When the reaction As (adatom) + P (top layer) → As (top layer) + P (adatom) (an adatom's exchange into the top layer) on clean InP (110) (in-plane supercell area 1.47 nm²) is calculated with rev-vdW-DF2//r²SCAN+rVV10 (remark: not checked against measurements), the activation barrier is 0.66 eV and the reverse barrier is 0.53 eV.